Simulation summary

(101) surface of α-cristobalite SiO₂ with 4.9 Q³ silanols per nm², reaction O-SiH2Me* + NH3 → O-SiHMe(NH2)* + H2 (co-reactant's ligand exchange; following O-H* + SiH3Me → O-SiH2Me* + H2; the grafted Si is bonded to one O of the surface), 1.63 nm² supercell by RPBE//r2SCAN+rVV10 (remark: r2SCAN+rVV10 missed its lab check on barriers; a higher saddle may lie on the way) -> activation energy E_a measured from the adsorbed state 1.47 eV, ΔE‡ relative to separated reactants 1.09 eV, back-reaction barrier from the surface-bound products 1.68 eV